Al(CH3)3F(a) → Al(CH3)2F(a) + CH3(a) at the Al-terminated Al3Ta(110) surface; r2SCAN+rVV10//rev-vdW-DF2 (remark: the same calculation in rev-vdW-DF2 missed its lab check); activation energy (E_a) relative to the adsorbed reactant state: 0.28 eV
amorphous InGaZnO4, O atom (neighbours Zn at 1.93 Å (which has 4 O), Zn at 2.04 Å (5 O), In at 2.12 Å (5 O)), defect-free, quenched sample 3, 1 eV broadening, energy scale calibrated to ZnO's measured peak; LAK with a full core hole on r2SCAN geometries (remark: not checked against measurements; a learned potential made the glass); σ_peak (O K-edge absorption, 1st of 4 peaks): 0.87 Mb; peak absorption cross section at the oxygen K edge (2nd peak out of 4): 0.70 Mb; absolute height of the 3rd of 4 oxygen K-edge absorption peaks: 0.67 Mb; σ_peak (O K-edge, peak 4 of 4): 0.36 Mb